Calculated properties

Compound; Symmetry; Method; Average volume per atom [Å3/atom]
Cd3Zn4Te7; R3m; PET-OMat-S (machine-learned potential); 32.4